We ran rev-vdW-DF2//r2SCAN+rVV10 on the reaction BH2* + H* → BH* + H2(g) (elimination from an adsorbed fragment; the group's H leaves with the other site's H) at neighbouring atoms of two dimers in one row (Ge-BH2 and Ge-H) on otherwise H-covered Si(001)-2×1 (2.36 nm² cell) (remark: not checked against measurements; a lower path may exist; other bonds change too; the path's product lies well above the lowest; the surface rearranged as it relaxed) and found that its reverse barrier (from the adsorbed products) is 0.93 eV.

We ran PBEsol on an individual Rh atom on the (100) surface of Mo (remark: the same calculation in r2SCAN+rVV10 missed its lab check on metal adatoms) and found that its adsorption energy from the free atom (negative if bound) is -7.057 eV.